Compound	Space group	Theory	Enthalpy of mixing ΔH_mix from the I4/mcm end members SrB₂C₂ and CaB₂C₂ [meV per atom]
SrCaB4C4	I422	RPA@r2SCAN	9.888